Formula, Space group, Method, Largest atomic moment [μB], Magnetisation [T], Lead of parallel spins over the best other order [meV per magnetic atom]
TiVO₃, R3̄, r²SCAN, 1.86, 0.00, -286